ThSe₂Cl₂ (C2/m), ultrathin sheet, 3 layers by HSE12 => electron affinity 4.0 eV
Na4AuCoO5 (Cmcm), neutral O vacancy (3-fold site), 44-atom cell by PBEsol (remark: doubtful) => calculated largest gap near EF 0.248 eV
ScTeSe4 (C2/m), sheet, 3 layers by rVV10 (remark: doubtful: the cells may differ in a second way, such as a distortion that only some of them made, so their differences needn't come from the stated change) => vacuum work function 6.0 eV
Fe₂Ir (Cmcm), (001) surface plane, 4.0 Å film by PBEsol (remark: not the ground state) => vacuum work function 5.1 eV
Ag4AlGa3Se8 (P1) by HSE06 => ρ_calc 5.367 g/cm^3, average distance from each atom to its closest neighbor 2.469 angstrom, unit-cell parameter a 6.799 angstrom, b 7.008 angstrom, unit-cell parameter c 8.438 angstrom, mean Al–neighbor distance (4 nearest neighbors) 2.403 angstrom
Al2GeSiO7 (Cc) by r2SCAN+rVV10 => calculated largest gap near EF 5.144 eV, calculated ε(lowest unoccupied) − ε(highest occupied) 5.144 eV
Sc₄SeS₃Te₂ (Cm) by TM (remark: doubtful: it includes the strain energy of another functional's geometry) => ΔHf -1.7 eV atom⁻¹
Sn₃Te (P4/mmm) by HSE06 (remark: doubtful) => mean Fermi speed 9.673 10⁵ m/s
Be₄CdTe₅ (I4̄m2), (100) surface plane, 8.1 Å film by HISS+SOC => electron affinity 3.3 eV
AmOCl (P4/nmm), (101) surface, 13.6 Å film by PBEsol (remark: doubtful) => density of states within about 0.2 eV of the Fermi energy 1.433 states/eV per atom, spin polarization ratio near the Fermi energy 100 %
D019 MoCo₃ (P6₃/mmc), (0001) surface plane, 6.0 Å film by WC (remark: doubtful: it includes the strain energy of another functional's geometry) => E_surf 3.2 J/m^2
MgZn₅S₅Se (R3m), neutral S on the Se site (S_{Se}), 48-atom cell by HSE06 => average outward movement of the atoms coordinating the defect site -0.079 angstrom, largest displacement magnitude among host-lattice atoms 0.101 angstrom
HfCuGe₂ (P4/nmm), (100) surface plane, 5.6 Å film by LDA => vacuum work function 4.6 eV
Sr₃CaIrO₆ (R3̄c) by mBEEF (remark: doubtful: the cells may differ in a second way, such as a distortion that only some of them made, so their differences needn't come from the stated change) => calculated largest gap near EF 2.850 eV, calculated ε(lowest unoccupied) − ε(highest occupied) 0.000 eV
Y₆PAs₅ (C2/m), neutral vacancy on the As sublattice (V_{As}) (site 1 of 3), 36-atom cell by HSE06 => density of states within about 0.4 eV of the Fermi energy 0.141 states/eV per atom
GeS₂ (Fdd2), substitutional Se impurity at the Ge site (Se_{Ge}) (site 1 of 2), 1 in 12 by HSE06 => unit-cell parameter a 11.43 angstrom, b 22.84 angstrom, unit-cell parameter c 7.779 angstrom, average bond length at the dopant site (4 nearest neighbors) 2.377 angstrom, per-atom volume change ΔV/V0 -2.361 %
Hf₂N₂Se (P6₃/mmc) by r²SCAN => volume 15 Å³/atom
SrTaNO₂ (Pmc2₁) by MACE-MPA-0 (machine-learned potential) => G_VRH 84.91 GPa, E_VRH 212.7 GPa, ν_VRH 0.253, polycrystalline longitudinal elastic wave velocity vl 5.774 km/s, polycrystalline transverse sound velocity 3.322 km/s, ΘD (elastic) 460.4 K
Pt₆Ge₃Si (Amm2) by HSE06 (remark: doubtful: it includes the strain energy of another functional's geometry) => ΔHf -0.6 eV atom⁻¹
PtIn₄ (P4/nbm), (101) surface plane, 8.5 Å film by PBEsol => E_surf 0.8 J/m^2
TiGeO₄ (I4̄m2), (100) surface plane, 3.7 Å film by r2SCAN+SOC => electron affinity 4.3 eV
TiPd₃Zn₂ (P4/mmm) by PBEsol => density of states within about 0.4 eV of the Fermi energy 0.535 states/eV per atom, spin polarization ratio near the Fermi energy 1.59 %, largest on-site spin moment 0.346 Bohr magnetons
SrCd₂Ge₂ (I4/mmm), neutral C interstitial (Cᵢ), 25-atom cell, from the pure elements by PET-OMat-S (machine-learned potential) => defect formation enthalpy ΔHf 2.7 eV
Ni2SeTe2 (P-1), (100) surface, 10.9 Å film by HSEsol => vacuum work function 5.1 eV